Calculated properties

a single Ta adatom on Mo(110) under 1.5% of biaxial compression was studied in r2SCAN+rVV10, where its nearest-neighbour distance to Mo at the preferred adsorption site equals 2.49 angstrom, its adatom height at the lowest-energy site, relative to the outermost atom of the clean surface equals 1.92 angstrom, its atoms-in-molecules (AIM) charge at the lowest-energy site equals 0.27 e and its magnitude of the Hirshfeld atomic spin population N↑ − N↓ of the adatom at the minimum-energy site equals 0.00 μ_B.
an adsorbed Mo monomer on Cu(111) with a quarter monolayer of Mo alloyed into the top layer was studied in DFT (PBEsol) (remark: functionals disagree on its spin; the added element's arrangement is assumed), where its nearest-neighbour distance to Mo at the preferred adsorption site equals 2.07 angstrom, its adatom height at the lowest-energy site, relative to the outermost atom of the clean surface equals 1.69 angstrom, its atoms-in-molecules (AIM) charge at the lowest-energy site equals 0.31 e and its magnitude of the Hirshfeld atomic spin population N↑ − N↓ of the adatom at the minimum-energy site equals 0.08 μ_B.